Calculated properties

formula & space group & system & theory & remark & result \\
\hline
Ag3Cu2 & I4/mmm & (110) surface, 4.0 Å film & GGA-PBEsol & doubtful & D(E) averaged from about 0.2 eV below to about 0.2 eV above EF 0.275 states/eV per atom \\
(100) tetragonal Pt5NiGeSi2 surface & I-4m2 & 3.9 Å thick film & GGA-PBEsol & - & D(E) averaged from about 0.2 eV below to about 0.2 eV above EF 0.437 states/eV per atom \\
(11-20) rhombohedral Sr2NiGe surface & R3m & 4.2 Å thick film & r²SCAN & - & D(E) averaged from about 0.2 eV below to about 0.2 eV above EF 1.169 states/eV per atom \\
EuPd3 & - & thin film exposing the (111) face, ca. 7 Å thick, outermost europium exchanged for lanthanum & HSE06 & - & D(E) averaged from about 0.2 eV below to about 0.2 eV above EF 0.449 states/eV per atom; spin polarization near the Fermi level 28.87 %; largest local spin magnetic moment μ_spin 6.221 Bohr magnetons \\